{"compound": "Ir3Zn", "space_group": "I4/mmm", "method": "r2SCAN+SOC", "cell volume per atom [Å^3/atom]": 14}
{"compound": "Hf2Pd3Ag", "space_group": "P4mm, #99", "method": "HSEsol+SOC", "cell volume per atom [Å^3/atom]": 17}
{"compound": "HgTl2PbBr4", "space_group": "C2/m, #12", "method": "LDA", "directionally averaged hole effective mass (harmonic mean) [m₀]": 0.522}
{"compound": "InAl7N5AsP2", "space_group": "Pm, #6", "method": "MACE-MPA-0 (machine-learned potential)", "longitudinal sound speed in the polycrystalline material [km/s]": 7.266, "vt (polycrystal) [km/s]": 3.696, "Debye temperature (elastic) [K]": 503.3}